DFT results

Formula	Space group	Case	Method	Remark	top zone-centre optical mode [cm^-1]
Ba2YAgO4	P4/mmm	-	MACE-MPA-0+D3(BJ) (machine-learned potential)	without LO-TO splitting	591
SO3	#14	+4.5% [001]/[010] shear strain	HSE06+D3(BJ)	without LO-TO splitting	1564
LaCa4Mg	#123	-	SevenNet-0 (machine-learned potential)	without LO-TO splitting	169
ordered Sc0.25In0.25Ga0.5N	#82	-	r²SCAN	without LO-TO splitting	642